{"formula": "Ca2Mn2ZnAs2O2", "sg": "No. 139", "xc": "r2SCAN", "total magnetic moment per atom [Bohr magnetons per atom]": 0.00}
{"formula": "NbN", "sg": "No. 189", "xc": "r2SCAN", "total magnetic moment per atom [Bohr magnetons per atom]": 0.00}
{"formula": "Th4Cr2Co2Si6CSe2", "sg": "No. 139", "xc": "r2SCAN", "remark": "the magnetic order is undecided", "total magnetic moment per atom [Bohr magnetons per atom]": 0.21}
{"formula": "Ca3ZnZr2Ti2O12", "sg": "No. 86", "xc": "r2SCAN", "total magnetic moment per atom [Bohr magnetons per atom]": 0.00}
{"formula": "SiN2", "sg": "Pa-3", "xc": "r2SCAN", "total magnetic moment per atom [Bohr magnetons per atom]": 0.00}
{"formula": "Na5Mg6Zn4Al5S20", "sg": "No. 82", "xc": "r2SCAN", "total magnetic moment per atom [Bohr magnetons per atom]": 0.00}
{"formula": "TiVW2", "sg": "No. 225", "xc": "r2SCAN", "total magnetic moment per atom [Bohr magnetons per atom]": 0.00}
{"formula": "WTe3O12", "sg": "R-3c", "xc": "r2SCAN+rVV10", "total magnetic moment per atom [Bohr magnetons per atom]": 0.00}